Computed values

compound	space group	case	theory	remark	result
AlGeS3	P-31m	-	r2SCAN+D3(BJ)	-	median energy of the optical transitions 6.237 eV
Ca9Te2SeC9	P-62m	-	DFT-HSE06	-	median energy of the optical transitions 5.946 eV
Y4N2STe2	C2/m	-	DFT-HSE06	-	median energy of the optical transitions 5.723 eV
ordered Cd2Zr0.25Ti0.75O4	P2	-	DFT-HSE06	-	median energy of the optical transitions 7.994 eV
stannite Cu2CdGeSe4	I-42m	-	mBJ	-	median energy of the optical transitions 4.009 eV
ordered ZnSn0.5Si0.25Ge0.25N2	Pm	-	DFT-HSE06	-	median energy of the optical transitions 8.622 eV
AgCuNa4Cs2O4	Cmmm	-	MS1	-	median energy of the optical transitions 5.934 eV
SiC2N4	Pn-3m	-	B3PW91	-	median energy of the optical transitions 8.074 eV
Sr2Y2Cu2SeSTe4	Amm2	-	DFT-HSE06	-	median energy of the optical transitions 5.150 eV
Se2O	C2	-	EV93	-	median energy of the optical transitions 3.634 eV
TlHg2CsTe4	I222	-	PBEsol+D3(BJ)	doubtful: it relaxed to a cell whose proportions differ from the given one's by over 8%	median energy of the optical transitions 2.787 eV
ScLuY2S6	C2/m	-	DFT-PBEsol	-	median energy of the optical transitions 4.788 eV; energy of mixing from YLuS3 and YScS3 in the Cmcm structure 0.761 meV/atom
SnMg4SeS2Te2	Pm	-	HSE03	-	median energy of the optical transitions 4.421 eV
ordered BeCu2Sn0.5Ge0.5S4	C2	-	SCAN0	-	median energy of the optical transitions 7.403 eV
ordered W0.5Mo0.5S0.5Te1.5	P21/m	-	r2SCAN+rVV10	-	median energy of the optical transitions 3.461 eV
Sn2Ca6NF	Fm-3m	-	HSEsol+SOC	-	median energy of the optical transitions 2.598 eV
MgBa2H6	P-3m1	-	DFT (LDA)	-	median energy of the optical transitions 5.438 eV
wurtzite carborundum	-	Ge_Si, substituted fraction x = 1/24	DFT-r2SCAN	-	median energy of the optical transitions 7.904 eV
Cu4Ag2AsPS8	Pm	-	HSEsol	-	median energy of the optical transitions 5.647 eV
AgCuN2C2O2	P-1	-	rev-vdW-DF2	-	median energy of the optical transitions 4.738 eV
Sn2HfS6	C2/m	-	r2SCAN+D3(BJ)	-	median energy of the optical transitions 5.788 eV
ScGa3N4	P-43m	-	DFT-PBEsol	-	median energy of the optical transitions 6.190 eV; energy of mixing from ScN and GaN in the F-43m structure 63.83 meV/atom
Si4PN3	C2/m	-	r2SCAN0	-	median energy of the optical transitions 7.266 eV
ZnCdSn2O6	R32	-	DFT-PBEsol	-	median energy of the optical transitions 7.684 eV; hole mass (harmonic mean over directions) 1.618 m_e
CaLiSb	Pnma	-	v2-sregTM	-	median energy of the optical transitions 3.353 eV
Li5AgO4	C2/m	-	evGW@r2SCAN	-	median energy of the optical transitions 8.714 eV
Ga6AsP5	R3	-	WC	-	median energy of the optical transitions 4.074 eV
chalcopyrite copper gallium disulfide	-	-	DFT-HSE06	-	median energy of the optical transitions 6.912 eV
GaCuTeS	Cc	-	DFT-HSE06	-	median energy of the optical transitions 5.200 eV
MgBe3Ge4P8	C2	-	DFT-HSE06	-	median energy of the optical transitions 5.580 eV; energy of mixing from MgGeP2 and BeGeP2 in the I-42d structure 41.27 meV/atom
MgZrO3	R3c	-	HSE06+BSE	-	median energy of the optical transitions 8.800 eV
PtMgO3	R3c	-	DFT-PBEsol	-	median energy of the optical transitions 3.596 eV